| crystal | symmetry | system | method | remark | photon energy at which the absorption coefficient reaches 1 μm⁻¹ [eV] |
|---|---|---|---|---|---|
| NbOCl$_2$ (niobium oxide dichloride) | C2, #5 | - | r²SCAN+rVV10 with independent particles and HSE06's gap, where absorption reaches 1 per μm | by direct transitions alone, 0.20 eV above the indirect gap | 2.05 |
| K7SbS6 | R3 | - | r²SCAN with independent particles and HSE06's gap, where absorption reaches 1 per μm | - | 1.46 |
| CuGaCl$_4$ | P$\bar{4}$2c, #112 | - | r²SCAN+rVV10 with independent particles and HSE06's gap, where absorption reaches 1 per μm | by direct transitions alone, 0.09 eV above the indirect gap | 3.90 |
| elpasolite cesium silver antimony chloride | - | gap: HSE06, wavelength: 589, thickness: 500 | r²SCAN+rVV10 with independent particles and HSE06's gap, where absorption reaches 1 per μm | by direct transitions alone, 1.11 eV above the indirect gap | 3.26 |
| K2VOF5 | I4mm | - | an independent-particle absorption spectrum (r²SCAN, shifted to HSE06's gap) | by direct transitions alone, 0.54 eV above the indirect gap | 5.44 |
| ZnTe (zinc telluride) | P6$_4$22, #181 | - | r²SCAN+rVV10 with independent particles and r²SCAN+rVV10's gap, where absorption reaches 1 per μm | - | 1.47 |
| r-boron nitride | R3m, #160 | gap: HSE06, wavelength: 589, thickness: 500 | r²SCAN with independent particles and HSE06's gap, where absorption reaches 1 per μm | by direct transitions alone, 0.55 eV above the indirect gap | 6.10 |
| Li2BaS2 | I4/mmm | - | r²SCAN+rVV10 with independent particles and HSE06's gap, where absorption reaches 1 per μm | 0.33 eV above the gap | 3.26 |
| PbMoO$_4$ (lead molybdate) | I4$_1$/amd, #141 | gap: own, wavelength: 589, thickness: 500 | r²SCAN with independent particles and r²SCAN's gap, where absorption reaches 1 per μm | - | 3.23 |
| Li$_2$MgZnN$_2$ | R3m, #160 | - | r²SCAN+rVV10 with independent particles and HSE06's gap, where absorption reaches 1 per μm | - | 2.70 |
| NaMg$_4$AlP$_4$ | C2/m, #12 | - | r²SCAN with independent particles and HSE06's gap, where absorption reaches 1 per μm | by direct transitions alone, 1.02 eV above the indirect gap | 2.54 |
| RbBr$_2$Cl | R3m, #160 | - | r²SCAN with independent particles and HSE06's gap, where absorption reaches 1 per μm | by direct transitions alone, 0.29 eV above the indirect gap | 3.54 |